Sn5Si7 (Cm), +2% biaxial strain in the (001) plane; r²SCAN; E_strain: 9.184 meV/atom; direction-averaged in-plane stress σ_ip (positive for tension): 2.806 GPa
SnGe3Te4 (Cm), +1.2% biaxial strain in the (001) plane; PBEsol; E_strain: 1.537 meV/atom; direction-averaged in-plane stress σ_ip (positive for tension): 0.790 GPa
PbTiO3 (R3m, #160), +2% strain along [0001], no Poisson relaxation; PBE; E_strain: 2.213 meV/atom; σ_uniaxial (tensile > 0): 2.941 GPa
β′-AgZn, +1.5% axial strain in the [110] direction; MACE-MPA-0 (machine-learned potential); E_strain: 0.475 meV/atom; σ_uniaxial (tensile > 0): 0.670 GPa
ordered AlP0.5As0.5 (Pm, #6), +1.6% strain along [010], no Poisson relaxation; PBE; E_strain: 2.368 meV/atom; σ_uniaxial (tensile > 0): 2.169 GPa
rock-salt ZnO (Fm-3m), -1% biaxial strain in the (110) plane; PBE; E_strain: 1.882 meV/atom; direction-averaged in-plane stress σ_ip (positive for tension): -2.758 GPa
hexagonal diamond Sn, -1% biaxial strain parallel to (11-20); PET-OMat-S (machine-learned potential); E_strain: 1.742 meV/atom; direction-averaged in-plane stress σ_ip (positive for tension): -0.770 GPa
Ba2RuNbO6 (P4/mmm, #123), +2.4% (110) biaxial strain, out-of-plane dimension fixed; MACE-MPA-0 (machine-learned potential); E_strain: 16.23 meV/atom; direction-averaged in-plane stress σ_ip (positive for tension): 7.294 GPa
ZrTi2N3 (P2/m, #10), +1.2% axial strain in the [010] direction; PET-OMAD-S (machine-learned potential); E_strain: 1.496 meV/atom; σ_uniaxial (tensile > 0): 3.875 GPa
Sn4SSeTe2 (P2/m), +3% biaxial strain in the (001) plane; rev-vdW-DF2; E_strain: 9.918 meV/atom; direction-averaged in-plane stress σ_ip (positive for tension): 1.769 GPa
WRu3O8 (P2/m, #10), +4.5% biaxial strain parallel to (001); r²SCAN; E_strain: 35.71 meV/atom; direction-averaged in-plane stress σ_ip (positive for tension): 12.05 GPa
Nb6PtAu (Pm-3, #200), -1.6% biaxial strain parallel to (001); MACE-MPA-0 (machine-learned potential); E_strain: 10.39 meV/atom; direction-averaged in-plane stress σ_ip (positive for tension): -6.146 GPa
LiAuF6 (R-3, #148), +1.6% biaxial strain parallel to (0001); r²SCAN; E_strain: 0.614 meV/atom; direction-averaged in-plane stress σ_ip (positive for tension): 0.477 GPa
cubic Laves phase NbCr2, -1.2% biaxial strain parallel to (001); PET-OMAD-S (machine-learned potential); E_strain: 1.269 meV/atom; direction-averaged in-plane stress σ_ip (positive for tension): -1.364 GPa
In4Al2P3As3 (Pmm2, #25), -3% biaxial strain parallel to (001); PBE; E_strain: 13.62 meV/atom; direction-averaged in-plane stress σ_ip (positive for tension): -2.913 GPa
Tl2SiF6 (Fm-3m, #225), -1% biaxial strain parallel to (111); PET-OMAD-S (machine-learned potential); E_strain: 0.309 meV/atom; direction-averaged in-plane stress σ_ip (positive for tension): -0.298 GPa
Hf3TiN4 (Pm-3m), -1.2% uniaxial strain along [111]; CHGNet 0.3.0 (machine-learned potential); E_strain: 0.592 meV/atom; σ_uniaxial (tensile > 0): -1.406 GPa
Hg5S3SeTe (R3m), -4.5% biaxial strain in the (0001) plane; Stillinger-Weber (force field); E_strain: 32.86 meV/atom; direction-averaged in-plane stress σ_ip (positive for tension): -4.490 GPa
TaW3S8 (Cm, #8), +1% biaxial strain parallel to (100); PBE+D3(BJ); E_strain: 2.766 meV/atom; direction-averaged in-plane stress σ_ip (positive for tension): 2.727 GPa
NbW2MoSi8 (P2/m, #10), +2.25% (010) biaxial strain, out-of-plane dimension fixed; PET-MAD-S 1.6 (machine-learned potential); E_strain: 18.88 meV/atom; direction-averaged in-plane stress σ_ip (positive for tension): 9.528 GPa
HfSeTe, isolated sheet, strained +3% along both in-plane axes; PBEsol; E_strain: 15.56 meV/atom; avg. in-plane σ_2D (tension > 0): 1.856 N/m
ordered MnP0.5As0.5 (Pmn2_1, #31), +3% (001) biaxial strain, out-of-plane dimension fixed; MACE-MPA-0 (machine-learned potential); E_strain: 15.88 meV/atom; direction-averaged in-plane stress σ_ip (positive for tension): 5.897 GPa
ScBi2AlO6 (R3, #146), +1% biaxial strain parallel to (0001); PBE; E_strain: 2.036 meV/atom; direction-averaged in-plane stress σ_ip (positive for tension): 2.803 GPa
alumotantite (AlTaO4), +1% axial strain in the [010] direction; PBEsol; E_strain: 0.907 meV/atom; σ_uniaxial (tensile > 0): 3.128 GPa
In6AsSb5 (P3m1, #156), +1% biaxial strain parallel to (0001); PBEsol; E_strain: 1.869 meV/atom; direction-averaged in-plane stress σ_ip (positive for tension): 0.852 GPa
MgZn4CdO6 (P3m1), -0.8% biaxial strain in the (0001) plane; PBE; E_strain: 0.955 meV/atom; direction-averaged in-plane stress σ_ip (positive for tension): -1.481 GPa
In6AlP5As2 (R3m, #160), +3% (0001) biaxial strain, out-of-plane dimension fixed; PBEsol; E_strain: 20.22 meV/atom; direction-averaged in-plane stress σ_ip (positive for tension): 4.123 GPa
W2PtNi (Pmmm, #47), +0.5% biaxial strain parallel to (001); PET-OMat-S (machine-learned potential); E_strain: 1.260 meV/atom; direction-averaged in-plane stress σ_ip (positive for tension): 2.710 GPa
MnFe4Co2 (Fmm2, #42), -0.8% biaxial strain parallel to (001); MACE-MPA-0 (machine-learned potential); E_strain: 1.686 meV/atom; direction-averaged in-plane stress σ_ip (positive for tension): -2.958 GPa
CdZnS2 (P3m1), +1% uniaxial strain along [0001]; Stillinger-Weber (force field); E_strain: 0.722 meV/atom; σ_uniaxial (tensile > 0): 1.034 GPa
α-Ga2O3, +3% (0001) biaxial strain, out-of-plane dimension fixed; PBEsol (remark: doubtful); E_strain: 26.47 meV/atom
La4TeS3O4 (Cm), +1% biaxial strain in the (100) plane, other dimensions held; PBE; E_strain: 1.920 meV/atom; direction-averaged in-plane stress σ_ip (positive for tension): 1.619 GPa